DFT results

1. ZrO2, antipolar o-phase (Pbca), V on 12.5% and compensating vacancies on 3.12% of cation sites, unstressed, disorder represented by a single Zr27V4O64 quasirandom cell: LDA (remark: not checked against measurements) shortest edge of the pseudocubic cell 4.929 Å, middle edge of the pseudocubic cell 5.010 Å, longest edge of the pseudocubic cell 5.168 Å